r²SCAN run on monoclinic CsLiWO4 in Cc finished: average Bader volume of Cs = 37.0 Å³, average Bader volume of Li = 3.0 Å³, average Bader volume of W = 12.2 Å³, average Bader volume of O = 19.8 Å³
r2SCAN+rVV10 run on Ba2Zn3Bi4 in Cmce finished: average Bader volume of Ba = 27.4 Å³, average Bader volume of Zn = 19.4 Å³, average Bader volume of Bi = 36.4 Å³
r2SCAN+rVV10 run on C7H13IO5 in C2 finished: average Bader volume of C = 7.7 Å³, average Bader volume of H = 4.6 Å³, average Bader volume of O = 15.6 Å³, average Bader volume of I = 45.5 Å³
r²SCAN run on monoclinic Rb4MgCdPb2 in C2/m finished: average Bader volume of Rb = 35.4 Å³, average Bader volume of Mg = 21.9 Å³, average Bader volume of Cd = 45.6 Å³, average Bader volume of Pb = 69.5 Å³
r²SCAN run on tetragonal Sr2CaZn in P4/mmm finished: average Bader volume of Sr = 26.9 Å³, average Bader volume of Ca = 57.0 Å³, average Bader volume of Zn = 44.9 Å³
r²SCAN run on tetragonal LaPd4Cu2 in I4/mmm finished: average Bader volume of La = 18.9 Å³, average Bader volume of Pd = 17.8 Å³, average Bader volume of Cu = 12.8 Å³
r2SCAN+rVV10 run on triclinic C10H10Br2Cu2N2 in P-1 finished: average Bader volume of N = 12.3 Å³, average Bader volume of H = 6.0 Å³, average Bader volume of Cu = 14.0 Å³, average Bader volume of C = 9.5 Å³, average Bader volume of Br = 33.9 Å³
r²SCAN run on PtSc6S4 in Cmcm finished: average Bader volume of Pt = 36.8 Å³, average Bader volume of Sc = 11.8 Å³, average Bader volume of S = 24.5 Å³
r²SCAN run on monoclinic Ba2Co2P2N in C2/m finished: average Bader volume of Ba = 24.9 Å³, average Bader volume of Co = 12.3 Å³, average Bader volume of P = 24.0 Å³, average Bader volume of N = 13.4 Å³
r²SCAN run on orthorhombic Sr2NiPdAl4 in Amm2 finished: average Bader volume of Sr = 20.5 Å³, average Bader volume of Ni = 29.0 Å³, average Bader volume of Pd = 33.5 Å³, average Bader volume of Al = 17.5 Å³
r2SCAN+rVV10 run on triclinic ZrSeSI2 in P-1 finished: average Bader volume of Zr = 13.5 Å³, average Bader volume of Se = 30.4 Å³, average Bader volume of S = 26.7 Å³, average Bader volume of I = 43.4 Å³
r²SCAN run on tetragonal WPd6Cu in P4/mmm finished: average Bader volume of W = 13.6 Å³, average Bader volume of Pd = 15.1 Å³, average Bader volume of Cu = 11.8 Å³
r2SCAN+rVV10 run on CaLa2S4 in Pnma finished: average Bader volume of Ca = 14.5 Å³, average Bader volume of La = 21.1 Å³, average Bader volume of S = 32.6 Å³
r2SCAN+rVV10 run on CsTl2PBr6 in R3m finished: average Bader volume of Cs = 38.4 Å³, average Bader volume of Tl = 33.5 Å³, average Bader volume of P = 14.6 Å³, average Bader volume of Br = 36.5 Å³
r²SCAN run on Ni3Pt2 in P-1 finished: average Bader volume of Ni = 10.4 Å³, average Bader volume of Pt = 16.2 Å³
r2SCAN+rVV10 run on GdThAs2 in R-3m finished: average Bader volume of Gd = 18.2 Å³, average Bader volume of Th = 23.2 Å³, average Bader volume of As = 31.3 Å³
r2SCAN+rVV10 run on monoclinic SbH3F8 in P2_1 finished: average Bader volume of Sb = 8.3 Å³, average Bader volume of H = 1.0 Å³, average Bader volume of F = 15.1 Å³
r2SCAN+rVV10 run on monoclinic Pd2TiTe3 in P2_1/m finished: average Bader volume of Pd = 19.2 Å³, average Bader volume of Ti = 10.8 Å³, average Bader volume of Te = 32.4 Å³
r2SCAN+U run on BiFe(BO3)2 in R-3 finished: average Bader volume of Bi = 17.2 Å³, average Bader volume of Fe = 7.6 Å³, average Bader volume of B = 1.6 Å³, average Bader volume of O = 13.4 Å³
r²SCAN run on ScHf2P in Cmcm finished: average Bader volume of Sc = 12.5 Å³, average Bader volume of Hf = 21.5 Å³, average Bader volume of P = 22.7 Å³
r²SCAN run on VNiRuGe in I-4m2 finished: average Bader volume of V = 9.4 Å³, average Bader volume of Ni = 11.6 Å³, average Bader volume of Ru = 16.2 Å³, average Bader volume of Ge = 13.7 Å³
r²SCAN run on Li2GeSiS4 in Pmn21 finished: average Bader volume of Li = 3.8 Å³, average Bader volume of Ge = 20.5 Å³, average Bader volume of Si = 5.8 Å³, average Bader volume of S = 32.2 Å³
r²SCAN run on cubic BaZn3P3 in Pm-3n finished: average Bader volume of Ba = 28.2 Å³, average Bader volume of Zn = 14.5 Å³, average Bader volume of P = 26.1 Å³
r²SCAN run on tetragonal SrYAu in P4/nmm finished: average Bader volume of Sr = 25.2 Å³, average Bader volume of Y = 19.5 Å³, average Bader volume of Au = 52.0 Å³